Computed values

r2SCAN run on tetragonal MgRuAl (I4mm, no. 107) finished: minimum ruthenium–aluminum bond distance d_min = 2.50 Å, minimum magnesium–aluminum bond distance d_min = 2.72 Å